Calculated properties

Ga₂Al₂NAsP₂ (Cm) by RPBE (remark: doubtful: it includes the strain energy of another functional's geometry) -> alloy formation enthalpy from the Cm parent compounds Ga₂Al₂NP₃ and Ga₂Al₂NAs₃ -8.582 meV per atom